First-principles data

## gaseous Rh(cod), name: (1,5-cyclooctadiene)rhodium
G0W0@ωB97X-D3(BJ)//ωB97X-D3(BJ) results
remark: not checked against measurements
IE of occupied level 25, numbered from the top with degenerate levels merged: 25.5 eV

## gaseous PGMEA, name: 1-methoxy-2-propyl acetate
G0W0@ωB97X-D3(BJ)//ωB97X-D3(BJ) results
remark: not checked against measurements
IE of occupied level 25, numbered from the top with degenerate levels merged: 32.0 eV
IE of occupied level 26, numbered from the top with degenerate levels merged: 33.7 eV